DFT results

formula & space group & system & method & result \\
\hline
ScNaF$_4$ & R-3m, no. 166 & uniaxial strain ∥ [0001]: +1.6% & GLLB-SC & calculated smallest direct gap 10.57 eV \\
ordered Ge$_{0.5}$Sn$_{0.5}$O$_2$ & F-43m, no. 216 & - & MACE-MPA-0 (machine-learned potential) & formation energy -1.51 eV/atom \\